Ni₄Al₄SnSi [P3m1] by DFT (PBE) -> density 5.70 g/cm³, cohesive energy 4.55 eV/atom, states at Fermi level 0.22 per eV per atom
MnTi2O4 [I41/a] by r2SCAN+U -> density 4.38 g/cm³; vs measured: MnTi2O4 (spinel, Fd-3m): density = 4.37 g/cm³ (pycnometry)
BaCu₂ThTe₄ [C2/m], element: Cu by PBEsol, harmonic -> root-mean-square displacement of Cu along one axis at 298 K by PBEsol 0.166 Å
Cs₃Mn₂AuO₄ [Pmna] by r2SCAN meta-GGA -> net moment 0.0 μB/atom
Rh₄Al₃ [R-3] by r2SCAN meta-GGA -> volume 13 Å³/atom
TlAuCl₂ [Pa-3] by r2SCAN meta-GGA -> energy of formation -0.8 eV/atom
BiGaO₃ [Cm], compare: mixture by RPBE against the same mixture -> energy in RPBE above the mixture of its competing phases 38 meV per atom
MnF [Cmcm] by r2SCAN+U -> net moment 0.0 μB/atom
V₃F₈ [P2/m] by r2SCAN+rVV10 -> energy of formation -3.2 eV/atom
alpha-NaFeO2-type SrHfN2 [R-3m], compare: structure by DFT-LDA -> volume in LDA 13.63 Å³ per atom, formation energy in LDA -1.711 eV per atom
B₂O₃ [Fmm2] by HSE06 hybrid DFT -> calculated least direct gap 7.64 eV, density 1.91 g/cm³; vs measured: B2O3 (amorphous): density = 1812 kg/m³ (298 K)
Co3Fe3O8 [C2/m] by r2SCAN meta-GGA -> energy of formation -1.5 eV/atom
LaMn4As12 [Im-3], no spin by r2SCAN meta-GGA -> density 7.05 g/cm³, cohesive energy 3.22 eV/atom, states at Fermi level 1.349 per eV per atom
La4Rh3 [I-43d] by DFT (PBE) -> density 7.84 g/cm³, energy above competing phases -16 meV/atom, cohesive energy 5.55 eV/atom, states at Fermi level 0.74 per eV per atom
La3FeO5 [P63mc] by r2SCAN+U -> largest atomic moment 2.70 μB, magnetisation 0.00 T, lead of parallel spins over the best other order -8 meV per magnetic atom
CrMnAlC [P6₃mc] by DFT (PBEsol) -> volume 11 Å³/atom
ZrFe4Si2 [P42/mnm], no spin by r2SCAN meta-GGA -> density 7.17 g/cm³, cohesive energy 4.98 eV/atom, states at Fermi level 1.244 per eV per atom; vs measured: ZrFe4Si2 (P42/mnm): density = 6.63 g/cm³
Rb₃NaPd₂H₄ [P2₁/m] by DD-r2SCANH with spin-orbit coupling -> calculated band gap 1.6 eV
(010) orthorhombic MgSnN₂ surface, against: water by band alignment (HSE06, as a correction to r2SCAN) -> margin for making hydrogen at pH 7 by HSE06 0.31 eV, margin for making oxygen at pH 7 by HSE06 0.78 eV, limiting margin for splitting neutral water by HSE06 0.31 eV
Y₂Be₂O₅ [P-1] by HSE06 hybrid DFT -> calculated band gap 5.7 eV
Lu₂AgNbO₆ [R3] by HSE06 hybrid DFT -> calculated least direct gap 4.54 eV, density 8.12 g/cm³
Ni6Si2As [P-62m] by DFT (PBE) -> volume 12 Å³/atom
Mn₂ScTaO₆ [R3], transition: Curie by r2SCAN fit to orders -> mean-field Curie temperature by the fit to orders 135 K, Curie-Weiss temperature by the fit to orders -217 K, magnon bandwidth by the fit to orders 15 meV
Gd₂HfO₄Te [P4/mmm] by DFT (PBE) -> net moment 0.0 μB/atom
Au₃I₅ [I4/m] by HSE06 hybrid DFT -> calculated least direct gap 0.24 eV
Fe₃Te₃O₁₄ [P1] by r2SCAN+U -> energy of formation -1.2 eV/atom
thortveitite-type Cu₂P₂O₇ by DFT (PBE) -> density 3.85 g/cm³, energy above competing phases -6 meV/atom, cohesive energy 4.83 eV/atom; vs measured: Cu2P2O7 (C2/c): density = 4.15 g/cm³
BaMnP2 [Imm2] by r2SCAN meta-GGA -> largest atomic moment 3.70 μB, magnetisation 0.00 T, size of the spin polarisation at Fermi level 0.0 %, lead of parallel spins over the best other order -544 meV per magnetic atom
Li2SnF6 [Cmce] by DFT (PBE) -> density 3.07 g/cm³, energy above competing phases 23 meV/atom, cohesive energy 4.20 eV/atom
PtBe₄Al [F-43m] by r2SCAN meta-GGA -> bulk modulus 166 GPa
Li₃MnH₅ [P4/mbm] by r2SCAN meta-GGA -> density 1.84 g/cm³, energy above competing phases 66 meV/atom, cohesive energy 2.44 eV/atom, states at Fermi level 0.16 per eV per atom
Li5ReO6 [C2/m] by DFT (PBE) -> net moment 0.0 μB/atom